| compound | symmetry | case | functional | result |
|---|---|---|---|---|
| single Fe atom on freestanding pristine monolayer InSe | - | where it lands | r2SCAN+rVV10 | Bader charge of Fe 0.60 e; shortest Fe-Se distance 2.35 Å; shortest Fe-In distance 2.58 Å |
| TaSi2 | P6222 | Fe on Ta's site at the stacking fault on (0001), with a shift of 1/6[2-1-10] | DFT-r2SCAN | Bader charge of Fe (on the site nearest the fault plane) 0.28 e; distance from Fe to its nearest atom (on the site nearest the fault plane) 2.542 Å; Bader charge of Fe (far from the fault) 0.25 e; distance from Fe to its nearest atom (far from the fault) 2.53 Å; relaxation volume (far from the fault) -5.5 Å³ |
| one Fe atom on unsupported monolayer h-BN with a four-atom pore (one B and its three neighbours missing) | - | where it lands | r2SCAN+rVV10 | Bader charge of Fe 0.37 e; Hirshfeld moment of Fe 2.25 μB; net spin moment 2 μB; shortest Fe-B distance 1.98 Å |
| one Fe atom on a substrate-free 1H-MoTe2 single layer with an isolated Te vacancy in the upper atomic plane of Te | - | where it lands from above | r2SCAN+rVV10 | Bader charge of Fe 0.25 e; Hirshfeld moment of Fe 3.29 μB; net spin moment 4 μB; shortest Fe-Mo distance 2.52 Å |